Calculated properties

Formula; Space group; Case; Theory; Remark; Result
ZrTaSnTe6; P3m1, trigonal; -; HSE06+D3(BJ); without LO-TO splitting; top zone-centre optical mode 248 1/cm
LaRh2B2N; I4/mmm; -; MACE-MPA-0 (machine-learned potential); -; lowest zone-center optical phonon frequency (negative if imaginary) 93.67 1/cm
LaGaSi; C2/m, monoclinic; -; r²SCAN+D4+SOC; -; electronic DOS in a window of about ±0.2 eV centered on the Fermi energy 0.397 states/eV per atom
Sc4SeS3Cl4; Fmm2, orthorhombic; -; r²SCAN+rVV10; doubtful; average electron effective mass 2.80 m_0
ZnInAlSeTe3; P1; -; DFT (r2SCAN); doubtful; average electron effective mass 0.42 m_0
TaNb2Sb3; Imm2, orthorhombic; at 6 GPa; DFT (r2SCAN); -; "longest Sb–X distance (X = first-shell neighbor) 2.776 Å; change in cell volume -3.976 %"
Y3Sc2InN6; C2/m, monoclinic; -; hybrid DFT (HSE06); -; computed band-gap energy 1.67 eV
TaTiSi2; Amm2, orthorhombic; -; PET-MAD-S 1.6 (machine-learned potential); -; incompressibility 168 GPa
SrSnS3; R-3c; on the lattice of BaSnS3; r²SCANh+SOC; -; computed band-gap energy 0.99 eV
Sb3AlNAs3; Cm, monoclinic; -; DFT (PBEsol); -; lowest zone-center optical phonon frequency (negative if imaginary) 28.07 1/cm
SrYPt2Ga2; P-3m1; -; AM05; -; electronic DOS in a window of about ±0.2 eV centered on the Fermi energy 0.555 states/eV per atom
PdAl2; P-62m, hexagonal; -; DFT (r2SCAN); -; electronic DOS in a window of about ±0.2 eV centered on the Fermi energy 0.313 states/eV per atom